{"compound": "HfTi5N6", "space_group": "C2/m", "system": "(100) surface, 6.5 Å film", "method": "r2SCAN meta-GGA", "D(E) averaged from about 0.2 eV below to about 0.2 eV above EF [states/eV per atom]": 0.358}
{"compound": "C54 TiGe2", "space_group": "Fddd", "system": "(100) surface, 11.2 Å film", "method": "r2SCAN meta-GGA", "vacuum work function [eV]": 4.19}